Calculated properties

At the DFT-HSE06 level, iron scandium osmium oxide (Fe2ScOsO8) (No. 65) shows a calculated band-gap energy of 1.41 eV.

According to DFT-HSE06, silver titanium oxide (AgTiO3) (No. 2) has a calculated band-gap energy of 1.24 eV.